Fe substituting for Si in chalcopyrite MgSiAs2 (space group I-42d) (1 in 8) was studied in PET-OMat-S (machine-learned potential), where its substitution energy equals 1.57 eV.
The (100) surface of InAlAsSb (space group Pmn21) (19.5 Å film) was studied in rSCAN (remark: doubtful: it includes the strain energy of another functional's geometry), where its γ<sub>surf</sub> equals 0.53 J m-2.
Within GGA-PBEsol, Ca4Po3Te (space group Pm-3m) is found to have a longitudinal wave speed c<sub>L</sub> in a polycrystal of 3.427 km/s, a polycrystalline transverse sound velocity of 1.988 km/s and a Debye temperature from elastic constants of 204.8 K.
The neutral O vacancy (site 4 of 4) in Pb<sub>2</sub>UTeO<sub>8</sub> (space group P2<sub>1</sub>/c) (24-atom cell, from the pure elements) was studied in HSE, where its E<sub>form</sub> equals 1.91 eV.
The (10-10) facet of GaNi<sub>2</sub>Y (space group P6<sub>3</sub>/mmc) (10.6 Å film) was studied in LDA (remark: doubtful), where its D(E) averaged from about 0.2 eV below to about 0.2 eV above E<sub>F</sub> equals 0.743 states/eV per atom.
Within HSE, the (100) facet of Au<sub>3</sub>BaSi (space group I4mm) (7.0 Å film) is found to have a calculated band gap E<sub>g</sub> of 0.00 eV.
A two-dimensional structure of Ta<sub>2</sub>PdTe<sub>6</sub> (space group C2/m) (1 layer) was studied in rVV10, where its work function equals 4.81 eV.
The (001) facet of AlPd<sub>8</sub>Fe<sub>2</sub> (space group C2/m) (5.8 Å film) was studied in r²SCAN, where its γ<sub>surf</sub> equals 1.82 J m-2.
GaAlCuAgSe<sub>4</sub> (space group Pm) was studied in r²SCAN, where its mean nearest-neighbour (NN) distance of aluminum for a coordination number of 4 equals 2.423 Å and its mean nearest-neighbour (NN) distance of gallium for a coordination number of 4 equals 2.446 Å.
SnAg<sub>2</sub>Au (space group I-4m2) was studied in r²SCAN+SOC, where its D(E) averaged from about 0.4 eV below to about 0.4 eV above E<sub>F</sub> equals 0.239 states/eV per atom.
Pt<sub>5</sub>MoV<sub>4</sub> (space group P4/mmm) was studied in GGA-PBEsol, where its formation energy from the elements equals -0.53 eV/atom.
Within r²SCAN, Mg3ZnCd6S2Te8 (space group P1) is found to have a directionally averaged hole effective mass (harmonic mean) of 0.479 mₑ and an enthalpy of mixing ΔH<sub>mix</sub> from the Imm2 end members Mg<sub>2</sub>Cd<sub>3</sub>STe<sub>4</sub> and Zn<sub>2</sub>Cd<sub>3</sub>STe<sub>4</sub> of 1.278 meV per atom.
Within GGA-PBEsol, Fe substituting for Co in CoTaZrSi<sub>2</sub> (space group I-4m2) (1 in 5) is found to have a D(E) averaged from about 0.4 eV below to about 0.4 eV above E<sub>F</sub> of 0.794 states/eV per atom, a spin polarisation near the Fermi level of 6.05 %, a total spin magnetic moment of the cell of 7.891 Bohr magnetons and a maximum local spin moment of 1.646 Bohr magnetons.
Ga substituting for Pt (site 2 of 3) in ZnPt<sub>5</sub> (space group P4/mmm) (1 in 20) was studied in GGA-PBEsol, where its D(E) averaged from about 0.4 eV below to about 0.4 eV above E<sub>F</sub> equals 0.957 states/eV per atom.
Within r²SCAN, Bi<sub>4</sub>Cd<sub>3</sub>MgNa<sub>2</sub>Rb<sub>2</sub> (space group Fmm2) is found to have a formation energy from the elements of -0.42 eV/atom.
Cu<sub>6</sub>AgPt (space group P4/mmm) was studied in MS0, where its D(E) averaged from about 0.4 eV below to about 0.4 eV above E<sub>F</sub> equals 0.292 states/eV per atom.
Within TM, Ge2Ir2Tb (space group P4/nmm) is found to have a D(E) averaged from about 0.2 eV below to about 0.2 eV above E<sub>F</sub> of 0.809 states/eV per atom, a spin polarisation near the Fermi level of -37.70 % and a maximum local spin moment of 5.739 Bohr magnetons.
Within PET-MAD-S 1.6 (machine-learned potential), AlAg<sub>3</sub>CuTi (space group Amm2) is found to have a maximum phonon frequency at Γ (simulation cell) of 268.4 cm⁻¹ and an enthalpy of mixing ΔH<sub>mix</sub> from the Cmmm end members TiCu<sub>4</sub>Al and TiAg<sub>4</sub>Al of 42.15 meV per atom.
Within GGA-PBEsol, a neutral Te vacancy (next to 1 Ag and 3 Ni) in AgNi5Te8 (space group I-4m2) (28-atom cell, from the pure elements) is found to have an E<sub>form</sub> of 0.98 eV.
NbVB (space group I4/mmm) was studied in PET-OMat-S (machine-learned potential), where its volume per atom equals 12.2 Å^3/atom.
Ga substituting for Cu in chalcopyrite CuBSe<sub>2</sub> (1 in 8) was studied in r²SCAN, where its substitution energy equals 2.61 eV.
Within GGA-PBEsol, Hg4Zn2Se3Te2S (space group Cm) is found to have a volume per atom of 27.9 Å^3/atom.
Sr substituting for Ba in CuPtBa (space group P-6m2) (1 in 8) was studied in LDA (remark: doubtful: it includes the strain energy of another functional's geometry), where its substitution energy equals -0.08 eV.
Mn substituting for Y in ThSi2-type YSi2 (space group I41/amd) (1 in 10) was studied in r²SCAN, where its lattice constant a equals 3.938 Å, its cell length c equals 14.73 Å, its mean distance between the dopant and its 12 nearest neighbours equals 3.046 Å and its atomic volume change ΔΩ/Ω<sub>0</sub> equals -0.697 %.
Within r²SCAN, the (010) facet of Cd<sub>2</sub>SrK<sub>2</sub>O<sub>4</sub> (space group C2/m) (5.6 Å film) is found to have an electron affinity of 2.11 eV.
The (10-10) facet of AuPd<sub>2</sub>RhSc<sub>4</sub> (space group R-3m) (4.0 Å film) was studied in r²SCAN, where its D(E) averaged from about 0.2 eV below to about 0.2 eV above E<sub>F</sub> equals 0.700 states/eV per atom.
Within HSE, the (100) surface of Ca2CdBi2 (space group Cmc21) (9.5 Å film) is found to have an electron affinity of 3.51 eV.
Within r²SCAN, ordered Sn<sub>0.25</sub>Si<sub>0.25</sub>Ge<sub>0.5</sub> (space group Imm2) is found to have a lattice constant a of 4.103 Å, a lattice constant b of 13.59 Å, a cell length c of 7.133 Å, a density of 4.877 g/cm³, a ⟨d<sub>NN</sub>⟩ of 2.469 Å and a closest contact distance among atoms other than hydrogen of 2.388 Å.
A (100) slab of Zn<sub>6</sub>Ir<sub>3</sub>Mg<sub>2</sub> (about 9 Å thick (on the ordered crystal's own axes), with Cd for the outermost Mg) was studied in BEEF-vdW, where its D(E) averaged from about 0.2 eV below to about 0.2 eV above E<sub>F</sub> equals 0.452 states/eV per atom.
Within GGA-PBEsol, Pb2ClF5 (space group I4mm) is found to have a directionally averaged hole effective mass (harmonic mean) of 0.797 mₑ and a maximum phonon frequency at Γ (simulation cell) of 462.1 cm⁻¹.
Ta substituting for Zr in ZrF<sub>4</sub> (space group I4<sub>1</sub>/amd) (1 in 8) was studied in r²SCAN+D3(BJ), where its total spin magnetic moment of the cell equals 1 Bohr magnetons and its maximum local spin moment equals 0.563 Bohr magnetons.
The (110) facet of InGeI<sub>3</sub> (space group Cmcm) (12.4 Å film) was studied in HSE (remark: doubtful: the cells may differ in a second way, such as a distortion that only some of them made, so their differences needn't come from the stated change), where its calculated band gap E<sub>g</sub> equals 2.42 eV.